Formula	System	Functional	Remark	Result
gas-phase conversion of MoO2BrF to MoO2F2 via protonolysis by HF with release of HBr	-	ωB97X-D3(BJ)	-	activation entropy ΔS‡ at 298 K and 1 bar for the singlet pathway from isolated reactants -139.5 J/(mol K); ZPE contribution to ΔH‡ relative to the separated reactants on the singlet surface -5.0 kJ/mol
wurtzite GaN co-doped with Sr (8.33% of cation sites) and Hf (8.33% of cation sites)	relaxed lattice parameters and positions (zero stress), one Ga40Sr4Hf4N48 SQS, no configurational averaging	LDA	not checked against measurements	longitudinal wave velocity along the c axis at constant electric displacement 6.84 km s⁻¹